Simulation summary

Within WC, intermetallic TaMnIrNi (space group Pmmm) is found to have a volume per atom of 13.3 A^3/atom. BaGePRu2 (space group I4mm) was studied in PET-OMAD-S (machine-learned potential), where its volume per atom equals 19.8 A^3/atom.